DFT results

[r²SCAN] tetragonal ScNbPd₁₄ [No. 123]: electrons per atom (filled shells, Sc 3d) = 1.7, band centre from the Fermi level (filled shells, Sc 3d) = -2.77 eV, electrons per atom (filled shells, Nb 4d) = 3.8, band centre from the Fermi level (filled shells, Nb 4d) = -3.27 eV, electrons per atom (filled shells, Pd 4d) = 9.3, band centre from the Fermi level (filled shells, Pd 4d) = -2.70 eV
[r²SCAN] monoclinic Rb₄PdO₄ [No. 12]: electrons per atom (filled shells, Rb 4p) = 5.9, band centre from the Fermi level (filled shells, Rb 4p) = -10.88 eV, electrons per atom (filled shells, Pd 4d) = 8.1, band centre from the Fermi level (filled shells, Pd 4d) = -3.96 eV, electrons per atom (filled shells, O 2p) = 5.1, band centre from the Fermi level (filled shells, O 2p) = -2.06 eV
[r2SCAN+U] U2O2Cl4F [Cmmm]: electrons per atom (filled shells, U 6d) = 1.5, band centre from the valence band top (filled shells, U 6d) = -4.53 eV, electrons per atom (filled shells, U 5f) = 2.6, band centre from the valence band top (filled shells, U 5f) = -2.00 eV, electrons per atom (filled shells, O 2p) = 4.4, band centre from the valence band top (filled shells, O 2p) = -4.22 eV
[r2SCAN+U] rhombohedral In₃V₂F₉ [No. 167]: electrons per atom (filled shells, F 2p) = 5.6, band centre from the valence band top (filled shells, F 2p) = -4.72 eV
[r²SCAN] trigonal Mn₂Ni₃Al [No. 164]: electrons per atom (filled shells, Mn 3d) = 5.6, band centre from the Fermi level (filled shells, Mn 3d) = -3.07 eV, electrons per atom (filled shells, Ni 3d) = 8.8, band centre from the Fermi level (filled shells, Ni 3d) = -2.71 eV, electrons per atom (filled shells, Al 3p) = 2.8, band centre from the Fermi level (filled shells, Al 3p) = -4.05 eV
[r²SCAN] monoclinic Sc₄AgIn [No. 12]: electrons per atom (filled shells, In 5p) = 2.8, band centre from the Fermi level (filled shells, In 5p) = -2.16 eV
[r²SCAN] orthorhombic Zr₂V₃Ge₄ [No. 62]: electrons per atom (filled shells, Zr 4d) = 3.2, band centre from the Fermi level (filled shells, Zr 4d) = -2.66 eV, electrons per atom (filled shells, V 3d) = 4.0, band centre from the Fermi level (filled shells, V 3d) = -1.92 eV, electrons per atom (filled shells, Ge 4s) = 1.3, band centre from the Fermi level (filled shells, Ge 4s) = -9.63 eV
[r²SCAN] hexagonal LaNi₃Sn₂ [No. 189]: electrons per atom (filled shells, Sn 5s) = 1.4, band centre from the Fermi level (filled shells, Sn 5s) = -8.04 eV, electrons per atom (filled shells, Sn 5p) = 3.0, band centre from the Fermi level (filled shells, Sn 5p) = -3.20 eV
[r²SCAN] Ge2Ta2O7 [Cmc21]: electrons per atom (filled shells, O 2p) = 4.9, band centre from the valence band top (filled shells, O 2p) = -3.58 eV
[r²SCAN] cubic AgBC₄N₄ [No. 215]: electrons per atom (filled shells, N 2p) = 3.6, band centre from the valence band top (filled shells, N 2p) = -3.51 eV
[r²SCAN] AgGaAl4 [P21/m]: electrons per atom (filled shells, Ag 4d) = 9.7, band centre from the Fermi level (filled shells, Ag 4d) = -5.93 eV, electrons per atom (filled shells, Ga 4s) = 1.2, band centre from the Fermi level (filled shells, Ga 4s) = -6.00 eV, electrons per atom (filled shells, Ga 4p) = 2.2, band centre from the Fermi level (filled shells, Ga 4p) = -4.44 eV
[r²SCAN] cubic Pd₂ZrGa [No. 225]: electrons per atom (filled shells, Pd 4d) = 9.2, band centre from the Fermi level (filled shells, Pd 4d) = -3.72 eV, electrons per atom (filled shells, Zr 4d) = 2.9, band centre from the Fermi level (filled shells, Zr 4d) = -2.99 eV, electrons per atom (filled shells, Ga 4s) = 1.2, band centre from the Fermi level (filled shells, Ga 4s) = -6.99 eV
[r²SCAN] orthorhombic La₂RuC₄ [No. 72]: electrons per atom (filled shells, C 2p) = 3.1, band centre from the Fermi level (filled shells, C 2p) = -4.57 eV
[r²SCAN] trigonal BaZnSnF₆ [No. 143]: electrons per atom (filled shells, Ba 5p) = 6.0, band centre from the valence band top (filled shells, Ba 5p) = -10.54 eV, electrons per atom (filled shells, Zn 3d) = 10, band centre from the valence band top (filled shells, Zn 3d) = -4.18 eV, electrons per atom (filled shells, Sn 5s) = 1.8, band centre from the valence band top (filled shells, Sn 5s) = -3.07 eV
[r²SCAN] AgVWO6 [P-31c]: electrons per atom (filled shells, Ag 4d) = 9.7, band centre from the valence band top (filled shells, Ag 4d) = -1.76 eV, electrons per atom (filled shells, V 3d) = 2.8, band centre from the valence band top (filled shells, V 3d) = -4.87 eV, electrons per atom (filled shells, W 5d) = 3.0, band centre from the valence band top (filled shells, W 5d) = -5.78 eV
[r²SCAN] orthorhombic La₄AuGe₃ [No. 25]: electrons per atom (filled shells, La 5d) = 2.1, band centre from the Fermi level (filled shells, La 5d) = -1.91 eV, electrons per atom (filled shells, La 4f) = 0.1, band centre from the Fermi level (filled shells, La 4f) = -1.59 eV, electrons per atom (filled shells, Au 5d) = 9.5, band centre from the Fermi level (filled shells, Au 5d) = -5.00 eV
[r²SCAN] orthorhombic Ba₂CuZn [No. 38]: electrons per atom (filled shells, Ba 5p) = 6.0, band centre from the Fermi level (filled shells, Ba 5p) = -14.39 eV, electrons per atom (filled shells, Cu 3d) = 9.9, band centre from the Fermi level (filled shells, Cu 3d) = -2.89 eV, electrons per atom (filled shells, Zn 3d) = 10, band centre from the Fermi level (filled shells, Zn 3d) = -7.40 eV
[r2SCAN+U] AgW(PO4)2 [C2/m]: electrons per atom (filled shells, O 2p) = 5.0, band centre from the valence band top (filled shells, O 2p) = -4.61 eV
[r²SCAN] Pb2ZrTiO6 [R3]: electrons per atom (filled shells, Pb 6s) = 1.8, band centre from the valence band top (filled shells, Pb 6s) = -5.47 eV, electrons per atom (filled shells, Pb 6p) = 0.9, band centre from the valence band top (filled shells, Pb 6p) = -3.11 eV, electrons per atom (filled shells, Zr 4d) = 1.8, band centre from the valence band top (filled shells, Zr 4d) = -3.40 eV
[r2SCAN+rVV10] orthorhombic TlCeHgSe₃ [No. 63]: electrons per atom (filled shells, Tl 6s) = 1.9, band centre from the valence band top (filled shells, Tl 6s) = -5.33 eV, electrons per atom (filled shells, Tl 6p) = 0.9, electrons per atom (filled shells, Ce 5d) = 1.8, electrons per atom (filled shells, Ce 4f) = 1.3, band centre from the valence band top (filled shells, Ce 4f) = -0.26 eV
[r²SCAN] tetragonal LaPt₂SnSb [No. 129]: electrons per atom (filled shells, Sb 5p) = 3.4, band centre from the Fermi level (filled shells, Sb 5p) = -4.15 eV
[r²SCAN] trigonal Fr₂PdC₂ [No. 164]: electrons per atom (filled shells, Pd 4d) = 9.3, band centre from the valence band top (filled shells, Pd 4d) = -1.52 eV, electrons per atom (filled shells, C 2p) = 3.3, band centre from the valence band top (filled shells, C 2p) = -3.13 eV
[r²SCAN] orthorhombic Sc₃Pt₄Ge₄ [No. 71]: electrons per atom (filled shells, Ge 4p) = 3.1, band centre from the Fermi level (filled shells, Ge 4p) = -4.02 eV
[r2SCAN+rVV10] monoclinic PaBr₅ [No. 14]: electrons per atom (filled shells, Pa 6d) = 2.6, electrons per atom (filled shells, Pa 5f) = 1.6, band centre from the valence band top (filled shells, Pa 5f) = -0.98 eV, electrons per atom (filled shells, Br 4p) = 5.1, band centre from the valence band top (filled shells, Br 4p) = -1.33 eV